Calculated properties

KNdO2 [R-3m], +1.5% biaxial strain in the (10-10) plane, other dimensions held | MS-PBEl | calculated E$_g$ 1.9 eV
ScTi2B6 [P6/mmm], on the lattice of ScV2B6 | DFT (PBEsol) | B$_0$ 306 GPa
Pb$_3$Si$_6$C [Imm2] | r2SCAN meta-GGA | heat of formation 0.6 eV per atom
CrNb$_2$AlC$_3$ [R3m] | DFT (PBEsol) | heat of formation -0.3 eV per atom
MgPbP$_2$ [I-42d] | DFT-LDA | photon energy at which the absorption coefficient reaches 10 μm⁻¹ 1.292 eV | R(589 nm) 35.51 % | real part of the complex refractive index at 589 nm 3.235 | absorption index k at 589 nm 1.460 | real part of the complex refractive index at 193 nm 1.311 | absorption index k at 193 nm 2.361
Sn3SiS4Se4 [P2/m], +0.75% biaxial strain in the (100) plane | PBE0 | calculated direct gap E$_g$,dir 2.374 eV
PtNi$_7$ [P-6m2], on the lattice of CoNi7 | HSE06 hybrid DFT | total magnetic moment per atom 0.7 μB per atom
Ga$_4$AlAs$_3$Sb$_2$ [Imm2], at 0.5 GPa | HSE06 hybrid DFT | calculated direct gap E$_g$,dir 1.011 eV